## thermal ALD of Rh on Rh(111) from Rh(hfac)(CO)2, then NH3, doses: 10 Pa for 2 s then 100 Pa for 10 s, with 5 s purges, hfac: hexafluoroacetylacetonate
a mean-field microkinetic model on rev-vdW-DF2 (worse than guessing on published processes) results
remark: this model missed its lab check; the model has no sink for the precursor's carbon, so any that stays limits growth; the precursor may go on decomposing, so the real window may end far lower; the film may be impure
lowest temperature of the ALD window (scanned from 50 to 400 °C): 325 °C

## a free-standing (010) film of 6 cation layers cut from monoclinic (P21/c) Hf0.5Zr0.5O2, Hf and Zr in alternate planes, with 2 × (O replaced by NH) on each face per 27 Å² cell
r2SCAN on r2SCAN+rVV10 geometries results
remark: not checked against measurements; sensitive to the arrangement of H
magnitude of the difference between its faces' vacuum levels: 0.01 eV

## clean (110) surface of RuAl, surface Al atom (bonded to 6 Ru and 3 Al, and to 2 C and Cr of the adsorbate; 0.1 Å below the adsorbate-free surface's top heavy atom; one of 2 alike) beside intact adsorbed Cr(CO)6, surface coverage 1.00 nm⁻²
r2SCAN on r2SCAN+rVV10 geometries results
remark: at best metastable, as a reacted form is lower
Bader charge of Al (ground state): 2.07 e
Bader charge of Al (with the core hole, counting its charge): 0.81 e

## Al5W in P6322, r2SCAN structure
r2SCAN + Boltzmann transport with a constant mean free path results
remark: this method missed its lab check
apparent carrier density from the size of the mean Hall coefficient at 295 K: 1.71 ×10²² cm⁻³
Hall mobility at 295 K per nm of mean free path: 1.49 cm²/(V s)